A substitutional Co impurity at the Ga site in zinc indium gallium oxide ZnInGaO$_4$ (R3m) was studied in r²SCAN, where its cobalt Bader net charge at a total defect charge of +2 equals 1.76 e, its cobalt Bader net charge at a total defect charge of +1 equals 1.70 e and its cobalt Bader net charge at a total defect charge of -1 equals 1.35 e. A substitutional Co impurity at the In site in indium arsenide InAs was studied in r2SCAN+rVV10, where its cobalt Bader net charge at a total defect charge of 0 equals 0.56 e and its cobalt Bader net charge at a total defect charge of -1 equals 0.58 e. A substitutional Co impurity at the Al site in aluminum arsenide AlAs was studied in r²SCAN, where its cobalt Bader net charge at a total defect charge of 0 equals 0.53 e and its cobalt Bader net charge at a total defect charge of -1 equals 0.58 e. A top Co atom (originally bonded to 5 Cl) carrying 1 HCOO (the surface has 1 Cl fewer) on (10$\bar{1}$4) CoCl$_2$ (periodic surface cell, 1.49 nm² in area) was studied in r2SCAN+rVV10, where its Bader net atomic charge (NAC) of Co equals 1.26 e, its Q$_{Bader}$(ligands, total) equals -0.71 e, its Co atom outward displacement equals 0.19 Å, its shortest Co–surface bond length equals 2.28 Å and its number of unbroken bonds between the Co atom and the surface equals 3. A substitutional Co dopant in Si was studied in r²SCAN (remark: this charge state isn't settled; may be far off, from a poor partition), where its cobalt Bader net charge at a total defect charge of -1 equals -0.72 e. Within HSE, Co on Se's site in free-standing monolayer 2H-MoSe2 (remark: such sites, shapes and spins missed their lab check) is found to have a Bader charge of Co for the defect in charge state -1 of 0.25 e. Interstitial Co in wurtzite AlN (P63mc) was studied in r²SCAN (remark: this charge state isn't settled), where its cobalt Bader net charge at a total defect charge of +2 equals 0.79 e. Co in an interstitial position in monoclinic HfO$_2$ (P2$_1$/c) was studied in r²SCAN, where its cobalt Bader net charge at a total defect charge of +4 equals 1.53 e, its cobalt Bader net charge at a total defect charge of +3 equals 1.39 e, its cobalt Bader net charge at a total defect charge of +2 equals 1.09 e, its cobalt Bader net charge at a total defect charge of 0 equals 0.40 e and its cobalt Bader net charge at a total defect charge of -1 equals 0.04 e. A substitutional Co impurity at the Mo site in 3R-MoS$_2$ (R3m) was studied in r2SCAN+rVV10 (remark: this charge state isn't settled), where its cobalt Bader net charge at a total defect charge of 0 equals 0.74 e and its cobalt Bader net charge at a total defect charge of -1 equals 0.82 e. Within r2SCAN+rVV10, the added Co atom (originally bonded to 3 Co) carrying 2 Cl and 2 CO on adatom-bearing Co(0001) (periodic surface cell, 1.31 nm² in area) (remark: a state may be metastable) is found to have a Bader net atomic charge (NAC) of Co of 0.62 e, a Q$_{Bader}$(ligands, total) of -2.03 e, a Co atom outward displacement of 0.28 Å, a shortest Co–surface bond length of 2.42 Å and a number of unbroken bonds between the Co atom and the surface of 3. Within r2SCAN+rVV10, Co in an interstitial position in aluminum antimonide AlSb (remark: this charge state isn't settled) is found to have a cobalt Bader net charge at a total defect charge of +1 of 0.13 e, a cobalt Bader net charge at a total defect charge of 0 of -0.23 e and a cobalt Bader net charge at a total defect charge of -2 of -1.50 e. A substitutional Co impurity at the Al site in ordered In$_{0.75}$Al$_{0.25}$As (P$\bar{4}$3m) (ordered alloy) was studied in r2SCAN+rVV10, where its cobalt Bader net charge at a total defect charge of -1 equals 0.58 e. Co on Mg's site in MgO (Fm-3m) was studied in r²SCAN, where its cobalt Bader net charge at a total defect charge of +2 equals 1.64 e, its cobalt Bader net charge at a total defect charge of +1 equals 1.43 e, its cobalt Bader net charge at a total defect charge of 0 equals 1.28 e and its cobalt Bader net charge at a total defect charge of -1 equals 0.68 e. Within r²SCAN, a substitutional Co impurity at the Sn site in rutile SnO$_2$ (remark: this charge state isn't settled) is found to have a cobalt Bader net charge at a total defect charge of -1 of 1.76 e. Co on B's site in h-BN (P63/mmc) was studied in r2SCAN+rVV10, where its cobalt Bader net charge at a total defect charge of +1 equals 1.29 e, its cobalt Bader net charge at a total defect charge of -1 equals 1.10 e and its cobalt Bader net charge at a total defect charge of -2 equals 0.83 e. A substitutional Co impurity at the B site in c-BAs was studied in r²SCAN, where its cobalt Bader net charge at a total defect charge of +1 equals 0.20 e and its cobalt Bader net charge at a total defect charge of 0 equals 0.23 e. Co on Al's site in CuAu-ordered GaAlAs2 (P-4m2) (an ordered alloy) was studied in r²SCAN, where its cobalt Bader net charge at a total defect charge of +2 equals 0.29 e and its cobalt Bader net charge at a total defect charge of -1 equals 0.55 e. Within r²SCAN, Co in an interstitial position in sinoite (Si$_2$ON$_2$) (remark: this charge state isn't settled) is found to have a cobalt Bader net charge at a total defect charge of -1 of -0.42 e. Within r²SCAN, a substitutional Co impurity at the Be site in wurtzite BeO is found to have a cobalt Bader net charge at a total defect charge of +1 of 1.62 e, a cobalt Bader net charge at a total defect charge of 0 of 1.27 e, a cobalt Bader net charge at a total defect charge of -1 of 0.73 e, a cobalt Bader net charge at a total defect charge of -2 of 0.06 e and a cobalt Bader net charge at a total defect charge of -3 of -0.74 e.